Calculated properties

## borophosphosilicate glass with three B and two P to 14 Si (modelled as Si28B6P4O75), reaction B-O + H2S → B-SH + H-O of one molecule with one B-O bond, at one 1.36 Å bond picked for a low product, with the attacked B bonded to 3 O, and the leaving O to 1 B and 1 Si at an angle of 149° to the bond
r2SCAN+rVV10 results
remark: barely checked against measurements; the glass is a bond-switching model; probably about 0.2 eV too low, to judge by coupled cluster on molecules
ΔE‡ (relative to the separated gas molecule and glass): 1.43 eV
activation energy relative to the molecule's lowest-energy state next to the bond: 1.77 eV

## sapphire (Al2O3), aluminum-site calcium neighboring oxygen-site chlorine, +1 charge state, S = 1/2, symmetry close to C1
DD-PBE0 on HSE06 geometries results
total aluminum spin population: -0.02 electrons
total calcium spin population: 0.02 electrons
total chlorine spin population: 0.00 electrons
total oxygen spin population: 1.00 electrons

## TaSi2 (P6_222), Hf in solid solution, element-rich limits at μi = μi(pure element) or where a vacancy formation energy reaches zero, other compounds neglected
PBEsol on r2SCAN geometries results
remark: the same calculation in r2SCAN missed its lab check; this route is in doubt
activation energy for Ta-vacancy-mediated diffusion at equilibrium under Ta-rich conditions, referenced to the most stable site: 8.88 eV
Q (V_Ta mechanism, equilibrium, Si-rich, from the most stable site): 7.13 eV

## a Si vacancy near the interface of SiO2 on 4H-SiC(11-20), 0.7 Å into the 4H-SiC from interface 1, at a site bonded to 3 C + 1 O, Fermi level at the VBM of 4H-SiC, against Si
HISS results
remark: one site in one model; the defect moves or rebonds away from this site; includes a wider rearrangement of the stack; its rebonding leaves an atom further out short of a bond; not checked against measurements
defect formation energy in charge state -1: 9.18 eV

## reaction Ir(MeCp)(cod)* → Ir(MeCp)* + cod* on Ir(211) precovered with 7.7 CO per nm², 1.82 nm² cell, cod: 1,5-cyclooctadiene
harmonic transition-state theory on RPBE//rev-vdW-DF2 results
remark: a lower path may have been missed; DFT didn't follow the whole path; may be too fast, as any rise to the separated fragments isn't counted
log10 of the unblocked reaction probability per gas-surface encounter at 300 °C (no blocking by the layer): -51.2

## amorphous oxide of In and Ga in the atomic ratio 1:5, O atom (neighbours Ga at 1.88 Å (which has 5 O), Ga at 1.96 Å (5 O), In at 2.19 Å (6 O), In at 2.33 Å (6 O)), quenched, defect-free, sample ID 4
r²SCAN results
remark: not checked against measurements; a learned potential made the glass
initial-state chemical shift of the O 1s binding energy from its mean in the defect-free film: 0.20 eV

## single Cs atom on unsupported 1H-phase MoTe2 monolayer with one Mo atom removed
r2SCAN+rVV10 results
remark: this method missed its lab check
binding energy at the most stable site, relative to the free atom (positive = bound): 2.69 eV
transition-state energy relative to the isolated atom, for passage through the sheet: 1.50 eV
most favourable site energy per Cs atom relative to bulk Cs: -1.91 eV
formation energy of the pass-through transition state, referenced to bulk Cs: 2.28 eV
energy relative to an adatom on the pristine sheet at its deepest site: -0.97 eV
ETS for penetration vs. adatom on the pristine sheet: 3.22 eV

## bare W(110) surface, band of the Ru-C stretch of C bonded to O, Ru and two W (mixed with the symmetric W-C stretch of C bonded to O, Ru and two W; the higher in wavenumber of 2 such; one mode per cell) at the reacting site after the step Ru(dmbd)(CO)3 → Ru(dmbd)(CO)2* + CO* (dmbd = 2,3-dimethylbutadiene), cell area 1.1 nm²
r2SCAN+rVV10 results
remark: such values missed their lab check in r2SCAN+rVV10; the product may have lower forms
harmonic frequency: 560 cm^-1

## gaseous SiClI2, name: chlorodiiodosilyl radical
G0W0@ωB97X-D3(BJ)//ωB97X-D3(BJ) results
remark: not checked against measurements
IE of occupied level 1, numbered from the top with degenerate levels merged: 8.6 eV
IE of occupied level 2, numbered from the top with degenerate levels merged: 9.9 eV
IE of occupied level 3, numbered from the top with degenerate levels merged: 10.2 eV
IE of occupied level 4, numbered from the top with degenerate levels merged: 10.6 eV
IE of occupied level 5, numbered from the top with degenerate levels merged: 10.8 eV
IE of occupied level 6, numbered from the top with degenerate levels merged: 11.1 eV

## TiSi2 (Cmcm), Al migration by the interstitial mechanism, axes a < c < b
r²SCAN results
remark: not checked against measurements
migration energy in the (010) plane: 1.14 eV
migration energy for three-dimensional diffusion: 2.11 eV
highest saddle-point energy along the Al diffusion path relative to bulk Al: 5.36 eV

## pristine monoclinic ZrO2(-111), F atom (bonded to W, and to Zr of the surface; one of 3 alike) of intact adsorbed WF6, adsorbate coverage of 0.75 per nm²
PBEsol ΔSCF on r2SCAN+rVV10 geometries results
remark: not checked against measurements; at best metastable, as a reacted form is lower
F 1s core-electron binding energy shift (ΔCEBE) relative to F bound to W in an isolated WF6 molecule: -2.48 eV

## a regular Hf-O bond near the interface of orthorhombic HfO2(100) on amorphous SiO2, 0.6 Å into the orthorhombic HfO2 from interface 1, total charge 0, reaction: Hf-O + HF → Hf-F + H-O
HSE06 results
remark: one path at one site in one model; not checked against measurements
ΔE‡ (forward): 0.38 eV
reverse barrier: 0.53 eV
total-energy change from initial to final state: -0.16 eV

## isolated W adatom on C11b-phase WSi2(112) with Si surface termination, most stable rearrangement of the surface atoms found with 1×1 periodicity
RPBE + transition-state theory with r2SCAN vibrations results
remark: the same calculation in r2SCAN missed its lab check on pure metals' adatoms; its lowest form is W on Si's site plus Si adatom; a lower path may exist; may depend on the cell's size; uses lower magnetic states in which it wasn't relaxed; this form of the face wouldn't be stable in equilibrium; may not be converged with the cell's size
decimal logarithm of the thickness-weighted surface mass diffusivity δD in cm³/s at 100 °C, across [11-1], in the stoichiometric crystal: -55.1
decimal logarithm of the thickness-weighted surface mass diffusivity δD in cm³/s at 300 °C, across [11-1], in the stoichiometric crystal: -38.5
decimal logarithm of the thickness-weighted surface mass diffusivity δD in cm³/s at 400 °C, across [11-1], in the stoichiometric crystal: -33.9

## Ge, nitrogen-vacancy complex, at the measured lattice, charge -2, spin 1/2, about Cs symmetry, nucleus: Ge with 4 Ge at 2.45 to 2.47 Å, 4.28 Å from the atom with the most spin, mean of 2 alike
HSE06 results
remark: probably depends on the cell's size; sensitive to the k-mesh; the isotropic part lacks core polarization
⁷³Ge isotropic HF parameter a: -5.52 MHz
anisotropic ⁷³Ge hyperfine coupling constant b (A∥ = a + 2b): -1.25 MHz

## gas-phase dissociation ZrH(vinyl)3 → Zr(vinyl)3 + H
ωB97M-V//ωB97X-D3(BJ) results
remark: not checked against measurements
dissociation energy at 0 K: 3.01 eV

## α-Si3N4 (P31c), silicon-site yttrium, 6c Wyckoff site, 4 N neighbors, mean distance 1.74 Å
HSE06 results
remark: a charge may not be stable; an unsure finite-size correction; the carriers may be the host's own; the host's gap may be too narrow; not checked against measurements
trap level Et − Ev (-3/-5): 6.11 eV
trap depth Ec − Et (-3/-5): 0.03 eV